First-principles data

We ran HSE06 on an As interstitial in diamond cubic elemental silicon in #227 (total spin moment of 0 μB in the +3 charge state and 1 μB in the +2 charge state) (remark: the same atoms are lower as another defect; it has rearranged away from the named sites; one charge is never the lowest (negative U); the carrier changes its orbital on the way; one vibration describes it poorly; such barriers missed their lab check, and real ones can be far lower) and found that its classical hole trapping barrier from configuration-coordinate potential energy curves, defect charge +2 before capture is 0.13 eV.

We ran HSE06 on C-site B in 4H-carborundum (quasi-cubic C site, spin moment 1 μB in charge state 0 and 0 μB in charge state -1) (remark: such barriers missed their lab check, and real ones can be far lower) and found that its classical electron-capture energy barrier from the crossing of the configuration-coordinate curves, initial charge 0 is 2.25 eV and its hole capture barrier from Marcus theory (initial charge state -1) is 0.03 eV.

We ran r2SCAN on Si-site Zr in β-trisilicon tetranitride (total spin moment of 0 μB in the 0 charge state and 1 μB in the -1 charge state) (remark: such barriers missed their lab check, and real ones can be far lower) and found that its classical electron-capture energy barrier from the crossing of the configuration-coordinate curves, initial charge 0 is 0.06 eV, its Eb (Marcus), electron capture, q = 0 is 0.02 eV and its classical hole trapping barrier from configuration-coordinate potential energy curves, defect charge -1 before capture is 2.36 eV.

We ran DD-r²SCAN on Hf-site Pd in monoclinic hafnium dioxide (μ_tot(q = -1) = 1 μB, μ_tot(q = -2) = 0 μB, q = -1 in a metastable atomic configuration) (remark: a lower electronic state was found; the carrier changes its orbital on the way; the host also self-traps holes; from an extrapolated curve; such barriers missed their lab check, and real ones can be far lower) and found that its classical hole trapping barrier from configuration-coordinate potential energy curves, defect charge -2 before capture is 0.47 eV.

We ran r2SCAN on Ga on the N site in wurtzite gallium mononitride (μ_tot(q = +3) = 1 μB, μ_tot(q = +2) = 2 μB, q = +2 in a metastable atomic configuration) (remark: one charge is never the lowest (negative U); a lower electronic state was found; one vibration describes it poorly; the carrier changes its orbital on the way; such barriers missed their lab check, and real ones can be far lower) and found that its classical hole trapping barrier from configuration-coordinate potential energy curves, defect charge +2 before capture is 0.10 eV.

When an O-site vacancy next to O-site N in InGaZnO4 (indium gallium zinc oxide) in #10 (in the cation-ordered cell, at one O site with 2 Ga and 2 Zn nearest neighbours (average bond 2.03 Å) and another O site with 3 In and 1 Zn nearest neighbours (average bond 2.12 Å), spin moment 0 μB for charge +3 and 1 μB for charge +2) is calculated with DD-r²SCAN (remark: one charge is never the lowest (negative U); a lower electronic state was found; the pair isn't bound at some charges; one vibration describes it poorly; from an extrapolated curve; such barriers missed their lab check, and real ones can be far lower), the classical electron-capture energy barrier from the crossing of the configuration-coordinate curves, initial charge +3 is 0.62 eV.

When Zr-site Ca in monoclinic zirconium oxide in #14 (total spin moment of 1 μB in the -1 charge state and 0 μB in the -2 charge state) is calculated with r2SCAN (remark: one charge is never the lowest (negative U); such barriers missed their lab check, and real ones can be far lower), the classical electron-capture energy barrier from the crossing of the configuration-coordinate curves, initial charge -1 is 1.77 eV.

We ran DD-r²SCAN on O-site Se in low quartz (silicon(IV) oxide) (μ_tot(q = +2) = 2 μB, μ_tot(q = +1) = 1 μB, q = +2 in a metastable atomic configuration) (remark: the carrier changes its orbital on the way; one vibration describes it poorly; such barriers missed their lab check, and real ones can be far lower) and found that its classical hole trapping barrier from configuration-coordinate potential energy curves, defect charge +1 before capture is 0.00 eV and its hole capture barrier from Marcus theory (initial charge state +1) is 0.02 eV.